Simulation summary

Formula  Symmetry  Case  Theory  Remark  Result
BMg3N3  P4/mmm  biaxially strained by +3% in the (001) plane  LDA  -  strain energy Es 16.00 meV per atom; average in-plane stress (tensile positive) 7.428 GPa
STeZn2  P-4m2  +1.6% [001] uniaxial strain  LDA  -  strain energy Es 0.934 meV per atom; uniaxial normal stress (compression negative) 0.850 GPa
Al4CO4  Cmc21  +1% biaxial strain in the (001) plane  MS-PBEl  -  strain energy Es 1.814 meV per atom; average in-plane stress (tensile positive) 2.446 GPa
B2Ga5InSb8  R3m  -3% [11-20] uniaxial strain  r²SCAN  -  strain energy Es 7.309 meV per atom; uniaxial normal stress (compression negative) -2.912 GPa
Al2O3  R3m  -1.5% biaxial strain in the (0001) plane  r²SCAN  -  strain energy Es 8.210 meV per atom; average in-plane stress (tensile positive) -9.904 GPa
CaSn2Se3  Immm  +1.5% shear strain between [001] and [010]  r²SCAN  doubtful: the cell may not be fully relaxed  strain energy Es 0.349 meV per atom; shear stress 0.283 GPa
zincblende BeTe  -  -0.75% [110] uniaxial strain  GGA-PBEsol  -  strain energy Es 0.482 meV per atom; uniaxial normal stress (compression negative) -0.796 GPa
infinite-layer CuO2Sr  -  +2.25% [100] uniaxial strain  PET-OMAD-S (machine-learned potential)  -  strain energy Es 3.635 meV per atom; uniaxial normal stress (compression negative) 3.930 GPa
Cs2SeCl4Br2  I4/mmm  -1.5% biaxial strain in the (001) plane  r²SCAN  -  strain energy Es 0.960 meV per atom; average in-plane stress (tensile positive) -0.324 GPa
GaIn4P3Sb2  R3m  biaxially strained by +0.8% in the (11-20) plane  GGA-PBEsol  -  strain energy Es 1.113 meV per atom; average in-plane stress (tensile positive) 0.825 GPa
Li2O4PTl  I-42m  uniaxial ε_[100] = -1.5%, ε⊥ = 0  LDA+SOC  -  strain energy Es 0.950 meV per atom; uniaxial normal stress (compression negative) -1.753 GPa
GaInPSb  P3m1  applied [0001]–[1-100] shear of +6.75%  r²SCAN  -  strain energy Es 10.01 meV per atom; shear stress 1.728 GPa
Ga2In3P4Sb  R3m  biaxially strained by +1.6% in the (0001) plane, cell otherwise fixed  PET-OMAD-S (machine-learned potential)  -  strain energy Es 5.465 meV per atom; average in-plane stress (tensile positive) 2.116 GPa
Al2N3Sc  P-6m2  +0.75% [1-100] uniaxial strain  MACE-MPA-0 (machine-learned potential)  -  strain energy Es 0.329 meV per atom; uniaxial normal stress (compression negative) 1.274 GPa
CSi7Sn2  R3m  biaxially strained by -1.5% in the (0001) plane  MACE-MPA-0 (machine-learned potential)  -  strain energy Es 4.484 meV per atom; average in-plane stress (tensile positive) -2.319 GPa
MoW4  Fmmm  +2.4% [010] uniaxial strain  PET-OMAD-S (machine-learned potential)  -  strain energy Es 8.283 meV per atom; uniaxial normal stress (compression negative) 7.059 GPa